Formula & Space group & Theory & Result \\
\hline
(01$\bar{1}$8) FeCo$_{3}$Ge surface & R3m, No. 160 & r2SCAN & surface energy σ 2.0 J m-2 \\
PdSe6I2 & P-1 & optB86b-vdW & crystallographic density D$_{x}$ 5.49 g/cm³; energy above the convex hull of competing phases 31 meV/atom \\